First-principles data

- WSi2 (I4/mmm), free-standing 1.06 nm diameter [100] nanowire, 21 atoms per repeat, as W7Si14: PBEsol + non-self-consistent spin-orbit coupling on rescaled r2SCAN geometries (remark: functionals differ widely on its moments; its moments gain little, and may vanish with more k-points) density of states at the Fermi level 0.585 states/(eV atom)